- Janus PtSSe [P3m1], isolated sheet, 2 layers: LDA (remark: doubtful) valence band maximum below the vacuum level 5.87 eV